First-principles data

Formula  Symmetry  Method  Electron band mass [m_0]
NaInS₂  #156  r2SCAN  0.22
ordered Rb₀.₂₅K₀.₂₅Na₀.₅Mg₀.₂₅Zn₀.₇₅P  #8  LDA  0.11